{"compound": "MnBi", "space_group": "No. 194", "system": "-1.5% biaxial strain in the (11-20) plane", "method": "DFT-LDA", "a [angstrom]": 4.100, "c-axis length [angstrom]": 5.420, "density [g/cm^3]": 10.96, "mean nearest-neighbour distance [angstrom]": 2.721, "distance from manganese to the closest atom in its first coordination shell [angstrom]": 2.710, "longest Mn bond length in the first coordination shell [angstrom]": 2.747, "experimental value": "unstrained MnBi (NiAs type, P63/mmc): a = 4.26, c = 6.08 Å; unstrained MnBi (low-temperature phase (LTP), P63/mmc): density = 9.013 g/cm³ (calculated from unit cell)"}
{"compound": "ordered CdS0.25Te0.75", "space_group": "No. 115", "method": "GGA-PBE", "theoretical band gap E_g [eV]": 0.5}
{"compound": "Hf3Nb2Te10", "space_group": "No. 164", "method": "GGA-PBE", "remark": "doubtful: the average over energy may be far from the value at the Fermi level itself, and can even change the other way", "density of electronic states g(E) within roughly 0.4 eV on either side of the Fermi level [states/eV per atom]": 0.422}
{"compound": "GeWO5", "space_group": "No. 107", "method": "r2SCAN meta-GGA", "formation energy [eV per atom]": -1.9}
{"compound": "MnFePd3Ni3", "space_group": "No. 38", "system": "-1.5% biaxial strain in the (001) plane", "method": "GGA-PBEsol", "density of electronic states g(E) within roughly 0.2 eV on either side of the Fermi level [states/eV per atom]": 0.672, "spin polarization P close to the Fermi level [%]": -41.46, "maximum atom-resolved spin moment [μB]": 3.488, "elastic strain energy [meV/atom]": 5.316, "⟨σ_∥⟩ (tension positive) [GPa]": -4.271}
{"compound": "Ti3V2CN4", "space_group": "No. 160", "system": "at 6 GPa", "method": "GGA-PBEsol", "average volume per atom [Å³/atom]": 9}
{"compound": "Mg5ZnO6", "space_group": "No. 8", "method": "HSE06@PBE", "theoretical min. direct gap [eV]": 4.651}
{"compound": "Ta2Nb3VN6", "space_group": "No. 156", "system": "P3m1 order with 10% unlike pairs", "method": "r2SCAN meta-GGA", "average volume per atom [Å³/atom]": 11}
{"compound": "ordered Sc0.75In0.25N", "space_group": "No. 11", "method": "GGA-PBE", "m_e* [m_e]": 0.46}
{"compound": "ordered In0.75Ga0.25Te0.25Se0.75", "space_group": "No. 156", "method": "PET-OMat-S+D3(BJ) (machine-learned potential)", "lowest optical-branch frequency at the BZ center (negative for an imaginary mode) [1/cm]": 19.93}
{"compound": "Ta3Mn3Sn2", "space_group": "No. 187", "method": "MACE-MPA-0 (machine-learned potential)", "formation energy [eV per atom]": 0.1}
{"compound": "GaAl2Bi3", "space_group": "No. 156", "method": "GGA-PBE", "remark": "doubtful", "density of electronic states g(E) within roughly 0.2 eV on either side of the Fermi level [states/eV per atom]": 0.023}